formula & space group & system & theory & remark & result & measured \\
\hline
Mn3Fe2Ge3 & P63/mcm & interstitial H & r²SCAN & - & E$_{b}$ of one added H atom -0.24 eV; lattice volume expansion due to a single hydrogen interstitial -1.2 Å3; Δμ$_{tot}$ of the cell upon incorporation of a single H atom -0.92 μB; decrease in total magnetic moment on adding one H atom 0.92 μB & - \\
NiPdSi$_{2}$ (nickel palladium silicide) & Pmc2$_{1}$, orthorhombic & - & GGA-PBEsol & - & B$_{0}$ 179 GPa & - \\
BaPbTi$_{2}$O$_{6}$ (barium lead titanium oxide) & Amm2, orthorhombic & - & G0W0@r2SCAN (with r2SCAN's spin-orbit coupling added) & - & calculated smallest direct gap from G0W0 with spin-orbit coupling 3.63 eV; calculated ΔE$_{g}$ (direct minus fundamental, SOC-corrected G0W0) 0.00 eV & - \\
ThB4 & P4/mbm & (221) surface & r²SCAN & - & electron work function 3.4 eV & - \\
3R-CuAlO$_{2}$ & - & - & r2SCAN+rVV10 & - & enthalpy of formation -2.3 eV/atom & - \\
ThRu$_{3}$C (thorium ruthenium carbide) & Pm$\bar{3}$m, cubic & - & r2SCAN+rVV10 & - & density ρ 12.29 g cm⁻³; formation energy ΔE$_{cp}$ relative to the most competing phases -47 meV atom⁻¹; cohesion energy 7.14 eV/atom; N(E$_{F}$) 0.37 per eV per atom & - \\
TaSb$_{3}$O$_{7}$ & C222$_{1}$, orthorhombic & - & HSE & - & minimum vertical separation between the two lowest conduction bands near the CBM (HSE06, up to 5 eV) 0.40 eV & - \\
InGa$_{3}$N$_{4}$ (indium gallium nitride) & Pmn2$_{1}$, orthorhombic & - & r2SCAN+rVV10 & - & cell volume per atom 12 A^3/atom & - \\
Na$_{5}$GeAs$_{3}$ & P2$_{1}$/c, monoclinic & (10$\bar{2}$) slab & the study of adsorption in HSE06+D4 (starting from r2SCAN's structures) & - & E$_{ads}$(S) from HSE06+D4 -1.00 eV & - \\
antifluorite Mg$_{2}$Sn & - & - & r²SCAN & - & enthalpy of formation -0.3 eV/atom & formation enthalpy -76.57 kJ/mol (antifluorite, 300 K) \\
intermetallic Zr$_{6}$Rh$_{7}$Ga$_{16}$ & Fm$\bar{3}$m, cubic & - & r²SCAN & +0.95 eV on another face & E$_{ads}$(H) − E$_{ads}$(OH) (r²SCAN) 1.43 eV & - \\
LiSn$_{3}$Se$_{4}$ (lithium tin selenide) & I4/mmm, tetragonal & (101) slab & RPBE & - & electron work function 4.6 eV & - \\
V$_{7}$O$_{13}$ (vanadium oxide) & P$\bar{1}$, triclinic & - & r2SCAN+U+rVV10 & - & largest atom-resolved magnetic moment 1.35 μB; μ_0M_s 0.53 T; energy of the lowest non-ferromagnetic order relative to the ferromagnetic state 8 meV per magnetic atom & - \\
Ba2SnSb3 & Pm & - & r2SCAN+rVV10 & - & B$_{0}$ 31 GPa & - \\
intermetallic LiAg$_{4}$In$_{3}$ & P$\bar{1}$, triclinic & - & r²SCAN & - & density ρ 8.57 g cm⁻³; formation energy ΔE$_{cp}$ relative to the most competing phases 22 meV atom⁻¹; cohesion energy 2.65 eV/atom; N(E$_{F}$) 0.23 per eV per atom & - \\
Ba$_{3}$Al$_{2}$P$_{4}$ (barium aluminum phosphide) & C2/c, monoclinic & - & HSE & - & calculated min. direct gap 1.76 eV & - \\
Li$_{2}$ZnGeO$_{4}$ & Pc, monoclinic & - & r2SCAN+rVV10 & - & enthalpy of formation -2.1 eV/atom & - \\
TiIrGe (titanium iridium germanide) & Pnma, orthorhombic & - & a learned potential, Reuss's bound at 300 K, on a structure that the potential relaxed and DFT didn't & - & bulk modulus in the Reuss approximation at 300 K computed with a machine-learned force field 194.5 GPa & - \\
CaPdF$_{4}$ (calcium palladium fluoride) & I4/mcm, tetragonal & - & r²SCAN & - & enthalpy of formation -2.8 eV/atom & - \\
Ca$_{5}$Ga$_{2}$As$_{6}$ (calcium gallium arsenide) & Pbam, orthorhombic & (101) slab & RPBE & on (101), next to Ca & activation barrier E$_{a}$ for CO$_{2}$(ads) dissociation calculated with the RPBE functional 1.55 eV; RPBE energy of the CO$_{2}$ dissociation transition state relative to the gas-phase molecule and clean surface 0.17 eV; E$_{ads}$(dissociated CO$_{2}$, adjacent fragments, RPBE) -0.15 eV & - \\
AgHgVO4 & C2 & - & r²SCAN & - & density ρ 7.08 g cm⁻³; formation energy ΔE$_{cp}$ relative to the most competing phases 28 meV atom⁻¹; cohesion energy 4.19 eV/atom & - \\
NbNi$_{6}$Te$_{2}$ (niobium nickel telluride) & I$\bar{4}$m2, tetragonal & - & r²SCAN & - & B$_{0}$ 130 GPa & - \\
Tm5URu6 & Immm & - & r²SCAN & 4f moments left out & magnetic moment 0.0 Bohr magnetons per atom & - \\
SrZn$_{2}$O$_{3}$ (strontium zinc oxide) & Immm, orthorhombic & H in an interstitial position (H$_{\mathrm{i}}$) & r2SCAN, against HSE06's band edges & - & donor ionization energy 0.18 eV; deepest defect level measured from the nearest band edge 0.18 eV; acceptor level above the VBM 2.81 eV; defect formation energy of the +1 hydrogen interstitial at the valence band edge with respect to gaseous H$_{2}$ -1.16 eV & - \\
La$_{2}$MoO$_{6}$ (lanthanum molybdenum oxide) & I4$_{1}$/acd, tetragonal & (114) slab & r2SCAN+rVV10 & - & specific surface energy 0.9 J m-2 & - \\
Cd$_{4}$TeSe$_{2}$S & I$\bar{4}$2m, tetragonal & (110) slab & band alignment in G0W0 (on r2SCAN's bands) & - & G₀W₀ ionisation potential (IP) 6.71 eV; electron affinity χ of the lowest-energy surface from G_0W_0 4.94 eV & - \\
Ba$_{7}$SnTa$_{32}$O$_{88}$ (barium tin tantalum oxide) & P312, trigonal & - & r²SCAN & - & density ρ 8.01 g cm⁻³; formation energy ΔE$_{cp}$ relative to the most competing phases 13 meV atom⁻¹; cohesion energy 7.23 eV/atom & - \\
CaLa$_{2}$HfO$_{6}$ (calcium lanthanum hafnium oxide) & R$\bar{3}$, rhombohedral & - & r2SCAN+U, at the ground state's structure & - & predicted Ce³⁺ 5d level position below the host CBM 0.51 eV & - \\
intermetallic Mg$_{2}$PdGa$_{3}$ & Cm, monoclinic & - & r²SCAN & - & enthalpy of formation -0.4 eV/atom & - \\
Hf$_{5}$Zr$_{3}$N$_{2}$ (hafnium zirconium nitride) & C2/m, monoclinic & - & r²SCAN & - & B$_{0}$ 137 GPa & - \\
FeAlTiO$_{5}$ (iron aluminum titanium oxide) & Cmc2$_{1}$, orthorhombic & - & r2SCAN+U & - & flatness of the minimum-surface-energy crystal shape 1.033; fraction of the Wulff shape covered by the predominant {hkl} family 45 %; average surface energy of the equilibrium crystal shape 1.05 J m-2; equilibrium crystal shape (ECS) sphericity Ψ 0.87 & - \\
Ba4Si2O & P21/m & - & r²SCAN & - & calculated band gap 0.0 eV & - \\